Calculated properties

crystal  system  functional  remark  result
monoclinic gallium sesquioxide  interstitial Ga neighboring Al substituting for Ga (Gaᵢ–Al_Ga), charge +1, on the Ga site with 4 O at 1.84 to 1.87 Å, atom: Ga with 4 O at 1.95 to 2.05 Å, 1 Ga at 2.26 Å and 1 Al at 2.60 Å, part of the defect  DFT-r2SCAN  -  Ga Bader charge q (ground state) 1.39 e
non-crystalline InGaZnO₄ carrying 6.9 OH per nm² of surface  surface Ga atom (bonded to 4 O, and to Cl of the adsorbate; 1.0 Å below the adsorbate-free surface's top heavy atom) beside the adsorbed product of the step O-H* + TiCl4 → O-TiCl3* + HCl, surface coverage 0.86 nm⁻²  r2SCAN on r2SCAN+rVV10 geometries  one small patch, and a learned potential made the glass; the surface is metastable, as it has a lower form; the product may have lower forms  ground-state QTAIM charge of Ga 1.89 e; Bader charge of Ga with the core hole (hole charge included) 2.26 e
bare GaN(10-10)  surface Ga atom (bonded to 3 N, and to O of the adsorbate; level with the adsorbate-free surface's top heavy atom; Ga-N 1.90 to 1.93 Å, Ga-adsorbate O 1.87 Å) beside reacted acetylacetone (enol) (split into C5H7O2 (on Ga) and H (on N)), coverage 1.01 per nm²  r2SCAN on r2SCAN+rVV10 geometries  other products may be lower  ground-state QTAIM charge of Ga 1.72 e; Bader charge of Ga with the core hole (hole charge included) 2.06 e